First-principles data

With B2GP-PLYP-D3(BJ)//ωB97X-D3(BJ), we obtain for the gas-phase dissociative ionization e⁻ + SiHBr → SiBr + H⁺ + 2 e⁻ (remark: not checked against measurements) a thermochemical threshold energy at 0 K of 16.55 eV.